At the r2SCAN+rVV10 level, barium and molybdenum co-doped HfO2, monoclinic P21/c polymorph, 3.12% and 3.12% of cation sites respectively (stress-free, one quasi-random Hf30BaMoO64 cell) shows a mean Born effective charge on Ba atoms of 2.92 e, a mean Born effective charge on Hf atoms of 5.17 e, a mean Born effective charge on Mo atoms of 6.38 e and a mean Born effective charge on O atoms of -2.57 e.